## AgGaTeS (Cc), positive charge carriers (holes)
r²SCAN + SOC results
remark: The undoped crystal's own electrons and holes change the coefficient by 10 μV/K or more up to 10¹⁸ per cm³ at 900 K, and the second set's often at heavier doping and lower temperature too. Those values hang on the gap, and on giving electrons and holes the same relaxation time. r2SCAN usually makes a gap too narrow. HSE06 gives these bands a gap of 1.58 eV
thermoelectric power at 900 K and a carrier density of 1e+18 cm⁻³: 656 μV/K
thermoelectric power at 900 K and a carrier density of 1e+19 cm⁻³: 471 μV/K
thermoelectric power at 900 K and a carrier density of 1e+20 cm⁻³: 287 μV/K
thermoelectric power at 900 K and a carrier density of 1e+21 cm⁻³: 143 μV/K

## Na2S4O6·2H2O (C2), holes
r²SCAN + SOC results
thermoelectric power at 900 K and a carrier density of 1e+18 cm⁻³: 774 μV/K
thermoelectric power at 900 K and a carrier density of 1e+19 cm⁻³: 575 μV/K
thermoelectric power at 900 K and a carrier density of 1e+20 cm⁻³: 376 μV/K
thermoelectric power at 900 K and a carrier density of 1e+21 cm⁻³: 176 μV/K

## BaMgBiF (P4/nmm), electrons
HSE06 + SOC results
thermoelectric power at 900 K and a carrier density of 1e+18 cm⁻³: -506 μV/K
thermoelectric power at 900 K and a carrier density of 1e+19 cm⁻³: -354 μV/K
thermoelectric power at 900 K and a carrier density of 1e+20 cm⁻³: -187 μV/K
thermoelectric power at 900 K and a carrier density of 1e+21 cm⁻³: -96 μV/K

## BaPd(SeO3)2 (C2/c), positive charge carriers (holes)
HSE06 + SOC results
thermoelectric power at 900 K and a carrier density of 1e+18 cm⁻³: 718 μV/K
thermoelectric power at 900 K and a carrier density of 1e+19 cm⁻³: 520 μV/K
thermoelectric power at 900 K and a carrier density of 1e+20 cm⁻³: 323 μV/K
thermoelectric power at 900 K and a carrier density of 1e+21 cm⁻³: 140 μV/K